tetragonal SrCuMnGe2 (100) surface [I-4m2], 6.3-Å-thick slab by PBEsol => surface energy 1.25 J/m²